Within hybrid DFT (HSE06), a (100) slab of AgLaNiSi2 in P4/nmm (8.3-Å-thick slab) is found to have a work function Φ of 3.92 eV.